Task: estimate the HSE06 on r2SCAN geometries result for a Ga atom (bonded to 4 O; 2.60 Å from the defect) at an O vacancy holding one H (charge +1; as H on metal; the missing O was bonded to 1 In, 1 Ga and 1 Zn; nearest metals Zn at 1.9 Å, Ga at 2.0 Å, In at 2.2 Å, Ga at 2.6 Å and Ga at 2.9 Å) in a-InGaZnO4 (remark: such values missed their lab check; a learned potential made the glass; the sign means little, as η is near 1).
Answer: C_Q(⁷¹Ga) -15.7 MHz